Simulation summary

strontium aluminum niobium oxide Sr₂AlNbO₆ (P4/mmm, tetragonal) / SevenNet-0 (machine-learned potential) / softest optical mode frequency at q = 0 (negative if unstable) 66.29 cm-1
lutetium aluminum oxide LuAlO₃ (R32, rhombohedral) / r2SCAN meta-GGA / softest optical mode frequency at q = 0 (negative if unstable) 141.4 cm-1